Compound	System	Method	Remark	Thermochemical threshold energy at 0 K [eV]
the gas-phase dissociative ionization e⁻ + ZrFCl3 → ZrFCl2 + Cl⁺ + 2 e⁻	-	PBE0-D3(BJ)//ωB97X-D3(BJ)	not checked against measurements	17.88
dissociative ionization of gaseous SiH2Br2 into SiHBr2 + H⁺ + 2 e⁻ by electron impact	-	ωB97M-V//ωB97X-D3(BJ)	not checked against measurements	17.27
I⁻ + P channel in DEA to gaseous PI	-	ωB97M-V//ωB97X-D3(BJ)	not checked against measurements	-0.80
gas-phase dissociative electron attachment e⁻ + PhCHO → Ph⁻ + HCO	parent molecule: benzaldehyde	CCSD(T)//ωB97X-D3(BJ)	not checked against measurements	3.10